formula; system; method; mean distance from S to 3 Zn neighbours (for the defect's S) [Å]
wurtzite ZnO; complex of Zn-site Ag and O-site S, almost C_3v-symmetric defect with charge 0; PBEsol at r2SCAN's lattice; 2.252